{"formula": "SiI2 on Si-terminated TiSi(210) (b < c < a setting)", "xc": "r2SCAN+rVV10//rev-vdW-DF2", "remark": "the same calculation in rev-vdW-DF2 missed its lab check; a bond is so stretched that an adsorbate may be little more than its pieces", "adsorption energy ΔE_ads (exothermic negative) [eV]": -3.13, "formation energy relative to HI(g), SiH4(g) and H2(g) [eV]": -2.95}
{"formula": "reaction SiBr2Cl* → SiBr2* + Cl* on Si-terminated ZrSi2(021) (axes c < a < b)", "xc": "rev-vdW-DF2", "remark": "this method missed its lab check; the saddle has no imaginary mode on a rigid slab; the surface itself rearranges", "activation energy from the adsorbed reactant [eV]": 0.43}
{"formula": "amorphous HfO2 with 6.7 OH per nm²", "case": "etch step HF(g) → F (on 1 Hf) + H (on 1 O) (HF splitting its H-F bond, starting over Hf and O), 1.19 nm² cell", "xc": "ωB97M-V//r2SCAN+rVV10", "remark": "not checked against measurements; one patch of a glass that a learned potential made", "intrinsic activation energy (relative to the adsorbed reactant) [eV]": 0.23, "transition state energy with respect to the separated reactants [eV]": -0.56, "reverse reaction barrier [eV]": 0.44}
{"formula": "reaction Ir(MeCp)(chd)* → Ir(cyclo[C(CH2)CHCHCHCH])(chd)* + H* on Ir(111) precovered with 5.6 NH per nm²", "case": "1.61 nm² cell, chd: 1,3-cyclohexadiene", "xc": "rev-vdW-DF2", "remark": "the layer has a lower arrangement that the search missed; the barrier may be too high, as the path starts above the reactants' lowest state; the search may have missed a lower arrangement of the layer", "C-H separation at the saddle point for the dissociating bond [angstrom]": 1.44, "magnitude of the imaginary frequency at the transition state in the rigid-slab approximation [cm⁻¹]": 871, "net adsorbate charge at the transition state from Bader analysis [e]": -0.01, "ZPE difference between transition state and initial state [eV]": -0.15}
{"formula": "amorphous Al2O3 with 7.2 OH per nm²", "case": "reaction O-H* + Hf(NMe2)4 → O-Hf(NMe2)3* + HNMe2 (Hf(NMe2)4 = tetrakis(dimethylamido)hafnium) at a full inhibitor layer of acetylacetone (enol) (bound by Hacac + OH* → C5H7O2* + H2O; 3.6 per nm²), 1.11 nm² cell", "xc": "rev-vdW-DF2//r2SCAN+rVV10", "remark": "not checked against measurements; from a constrained structure, not a true saddle; one patch of a glass that a learned potential made; the slab has a lower form", "ETS relative to the separated reactants [eV]": 1.32, "Ea from the adsorbed state [eV]": 1.90}
{"formula": "amorphous InGaZnO4 of low density (5.53 g/cm³)", "case": "O atom (bonded to 1 In, 1 Ga and 1 Zn; 2.71 Å from the defect) at an O vacancy (charge 0; the missing O was bonded to 1 In, 2 Ga and 1 Zn; nearest metals Zn at 1.5 Å, Ga at 1.7 Å, Ga at 2.3 Å, In at 2.4 Å and Ga at 3.7 Å)", "xc": "DFT (r2SCAN)", "remark": "not checked against measurements; a learned potential made the glass; with the core hole its sign may differ", "initial-state oxygen 1s core-electron binding energy minus its mean value in the film without defects [eV]": 0.04, "initial-state oxygen 1s core-electron binding energy minus that of the same atom without the defect [eV]": 0.16}
{"formula": "the gas-phase reaction MoOF4 + C6H5OH → Mo(OC6H5)(OH)F4", "case": "second reactant: a molecular model of a phenolic hydroxyl; surface modeled: an oxidised carbon mask, or a resist", "xc": "transition-state theory with Eckart tunneling on ωB97M-V//ωB97X-D3(BJ) (ωB97X-V for some structures)", "remark": "not checked against measurements", "log10 k_HPL at 100 °C (k in cm³/molecule/s)": -28.7, "log10 k_HPL at 200 °C (k in cm³/molecule/s)": -25.9, "log10 k_HPL at 300 °C (k in cm³/molecule/s)": -24.0, "log10 k_HPL at 400 °C (k in cm³/molecule/s)": -22.7}
{"formula": "amorphous Al2O3 on amorphous SiO2", "case": "Si atom (bonded to 4 O at 1.58 to 1.71 Å; 2.6 Å from the defect's centre; 0.1 Å into the amorphous Al2O3 from the interface) at an O vacancy (charge +2; 0.5 Å into the amorphous SiO2 from the interface) in a stack", "xc": "HSE06 ΔSCF", "remark": "atoms' shifts narrowly missed their lab check; one small model of the interface; the frozen core made Si's shifts 12% too large in test molecules", "ΔBE (Si 2p, same atom, with defect minus without) [eV]": 1.95}
{"formula": "Ta2Te3", "sg": "C2/m", "case": "relaxed using the r2SCAN functional, b the shortest axis and a the longest", "xc": "LAK", "remark": "without dispersion, so weakly bound layers or chains may lie too far apart", "mean Fermi velocity vF [×10⁵ m/s]": 3.00}
{"formula": "ion-pair production in the gas phase (e + MoOF3 → MoOF2⁺ + F⁻ + e)", "xc": "B2GP-PLYP-D3(BJ)//ωB97X-D3(BJ)", "remark": "not checked against measurements", "thermodynamic threshold (T = 0 K) [eV]": 10.73}
{"formula": "adlayer of TaCp on Al-terminated Al3Ta(110)", "case": "slab area 1.4 × 10⁻¹⁴ cm² per cell", "xc": "rev-vdW-DF2", "remark": "not checked against measurements; lies above a mixture of thinner and denser layers in rev-vdW-DF2", "adlayer formation energy per adsorbate at 2.2/nm², with bulk Ta, gaseous CH4 and gaseous H2 as reference states [eV]": 4.76, "adlayer formation energy per adsorbate at 3.6/nm², with bulk Ta, gaseous CH4 and gaseous H2 as reference states [eV]": 4.99}
{"formula": "disilicon dinitride oxide (Si2ON2)", "sg": "Cmc21", "case": "substitutional Se on the O site (Se_O)", "xc": "DFT (r2SCAN)", "remark": "this charge state isn't settled", "nearest-neighbor Se-Si distance (charge state -2) [angstrom]": 2.42, "off-center displacement of Se (charge state -2) [angstrom]": 1.76}
{"formula": "intermediate minimum on the potential energy surface for the gas-phase ligand exchange MoOF4 + Al(CH3)3 → MoO(CH3)F3 + Al(CH3)2F", "case": "in the singlet state, with the new bonds and those yet to be cleaved", "xc": "PW6B95-D3(BJ)//ωB97X-D3(BJ) (ωB97X-V for some structures)", "remark": "not checked against measurements", "enthalpy at 298 K with respect to the infinitely separated reactants [kJ mol⁻¹]": -71.4}
{"formula": "single Al interstitial in amorphous SiO2 containing one OH group for every six Si atoms", "case": "charge state q = +1, electron chemical potential at midgap, average over the cells' most stable sites", "xc": "r2SCAN+rVV10 on r2SCAN geometries", "remark": "not checked against measurements; the glass is a bond-switching model; the glass settled further in some cells", "solution energy referenced to bulk Al [eV]": -1.53, "solution energy relative to an isolated Al atom [eV]": -5.27}
{"formula": "free pair of neutral barium and osmium atoms", "case": "lowest-lying state found, central collision (b = 0), energy in the centre-of-mass frame", "xc": "scalar-relativistic r2SCAN", "remark": "not checked against measurements; lacks spin-orbit coupling, which matters here", "distance of closest approach r0 at E = 1 eV [angstrom]": 1.884, "distance of closest approach r0 at E = 3 eV [angstrom]": 1.818, "distance of closest approach r0 at E = 10 eV [angstrom]": 1.676, "distance of closest approach r0 at E = 30 eV [angstrom]": 1.491, "distance of closest approach r0 at E = 100 eV [angstrom]": 1.249}
{"formula": "Mo interstitial in a-SiOCN with 11% H", "case": "charge state q = +3, electron chemical potential at midgap, average over the cells' most stable sites", "xc": "DFT (r2SCAN)", "remark": "not checked against measurements; the glass is a bond-switching model; the glass settled further in some cells", "solution energy referenced to bulk Mo [eV]": 7.93, "solution energy relative to an isolated Mo atom [eV]": 2.32}
{"formula": "nickel monoaluminide (NiAl)", "sg": "Pm-3m", "case": "nickel on an aluminum site at an antiphase domain boundary lying on (112), fault vector 1/2[11-1]", "xc": "RPBE on r2SCAN geometries", "remark": "not checked against measurements", "E_seg at the site nearest the fault plane, negative for binding [eV]": -0.524}
{"formula": "gaseous AlMe3(SMe2)", "case": "name: (dimethyl sulfide)trimethylaluminium", "xc": "binary-encounter-Bethe (BEB) theory on Hartree-Fock orbitals with an ωB97M-V threshold", "remark": "not checked against measurements", "total electron-impact ionization cross section at 10 eV [Å²]": 0.378, "total electron-impact ionization cross section at 12 eV [Å²]": 1.34, "total electron-impact ionization cross section at 15 eV [Å²]": 3.50, "total electron-impact ionization cross section at 20 eV [Å²]": 8.59, "total electron-impact ionization cross section at 30 eV [Å²]": 15.6, "total electron-impact ionization cross section at 50 eV [Å²]": 21.1}
{"formula": "aluminium nitride (AlN)", "case": "substitutional Ag on the Al site (Ag_Al), defect charge -2, conc. 1E20 cm-3, w/o free-carrier scattering, directional avg.", "xc": "HSE06 (partly with r2SCAN force constants) + T-matrix and Boltzmann transport", "remark": "the same calculation in r2SCAN missed its lab check on dopants that give free carriers; the defect's scattering is probably a little low; from a small supercell, whose images affect the defect strongly", "lattice thermal conductivity at 300 K with defect scattering from force-constant changes only [W/mK]": 161}
{"formula": "amorphous SiO2 surface with an OH density of 4.1 nm⁻²", "case": "reaction O-H* + TiI4 → O-TiI3* + HI, 1.45 nm² slab cell, gas phase at 10 Pa", "xc": "transition-state theory on r2SCAN+rVV10", "remark": "this method missed its lab check on sticking probabilities; a lower path may exist; one patch of a glass that a learned potential made; the slab has a lower form", "kB T² d ln k/dT for the reaction from the adsorbed state at 250 °C [eV]": 0.34, "log10(ν / s⁻¹) of the reaction out of the adsorbed state at 250 °C": 12.3, "log10 of the rate constant from the adsorbed state in s⁻¹ at 250 °C": 9.0, "log10 of the reverse rate constant in s⁻¹ at 250 °C": 7.2, "log10 of the reactive sticking probability at 250 °C": -2.6}
{"formula": "reaction Ru(acac)3(g) + 12 O2(g) → Ru(s) + 15 CO2(g) + 21/2 H2(g)", "case": "acac: acetylacetonate", "xc": "ωB97M-V with measured sublimation enthalpies", "remark": "this method missed its lab check", "change in enthalpy on reaction, ΔH, at 298 K [eV]": -48.64}
{"formula": "zinc-blende SiGe", "sg": "F-43m", "case": "interstitial C, an ordered alloy, charge 0, C2v symmetry, atom: the defect's C, with 2 Si and 1 Ge as neighbours", "xc": "DFT (r2SCAN)", "largest wavenumber from the one-atom partial Hessian (rest of the lattice frozen) [cm⁻¹]": 895, "Einstein wavenumber along the intermediate principal axis (all other atoms fixed) [cm⁻¹]": 742, "ν̃_E (softest axis, all other atoms fixed) [cm⁻¹]": 153}
{"formula": "gas-phase dissociative ionization e⁻ + RhMe(CO) → RhMe⁺ + CO + 2 e⁻", "xc": "B2GP-PLYP-D3(BJ)//ωB97X-D3(BJ)", "remark": "not checked against measurements; spin-contaminated", "thermodynamic threshold (T = 0 K) [eV]": 10.37}
{"formula": "reaction acac* → CH3C(CH)O* + CH3CO* on Al/Co-terminated CoAl(110)", "case": "acac: acetylacetonate", "xc": "harmonic transition-state theory on r2SCAN+rVV10//rev-vdW-DF2", "remark": "the same calculation in rev-vdW-DF2 missed its lab check on barriers; the slab's lower magnetic state isn't used", "log10 of the rate constant of the forward reaction in s⁻¹ at 200 °C": 5.2, "log10 of the rate constant of the forward reaction in s⁻¹ at 300 °C": 6.7, "log10 of the rate constant of the forward reaction in s⁻¹ at 400 °C": 7.7, "300 °C reverse rate constant per site at unit coverages, log10(k/s⁻¹)": 4.5}